Computed values

With HSE06@PBE, we obtain for a neutral oxygen-site vacancy (site 2 of 4) in monoclinic NbTaO5 (Cm, monoclinic) (28-atom cell) (remark: doubtful) a calculated HOMO-LUMO energy gap ΔEHL of 1.788 eV.
Calculations on substitutional cadmium on the indium site in w-InN (12.5% Cd) with WC yield a calculated HOMO-LUMO energy gap ΔEHL of 0.000 eV.
With HSE03, we obtain for trigonal SnGe (P3m1, trigonal) a calculated HOMO-LUMO energy gap ΔEHL of 0.000 eV.
With r2SCAN+D3(BJ), we obtain for substitutional silicon on the gallium site (site 5 of 8) in trigonal Ga8Se5S3 (P3m1, trigonal) (12.5% Si) a calculated HOMO-LUMO energy gap ΔEHL of 0.000 eV.
With r2SCAN meta-GGA, we obtain for a neutral niobium-site vacancy in hexagonal NbLiO2 (P63/mmc, hexagonal) (32-atom cell) (remark: doubtful: the moment doesn't fit the electron count, so bands are partly filled on this k-mesh) a calculated HOMO-LUMO energy gap ΔEHL of 0.000 eV.
Calculations on Mo3InTe3 (P63/m) with PBEsol0 yield a calculated HOMO-LUMO energy gap ΔEHL of 0.000 eV.
With DFT-LDA, we obtain for Ti substituting for Zr in ZrSnS4 (P-3m1) (1 in 4) a calculated HOMO-LUMO energy gap ΔEHL of 0.160 eV.
With DFT-LDA, we obtain for substitutional bismuth on the tungsten site (site 2 of 4) in trigonal W4S7Te (P3m1, trigonal) (25% Bi) a calculated HOMO-LUMO energy gap ΔEHL of 0.000 eV.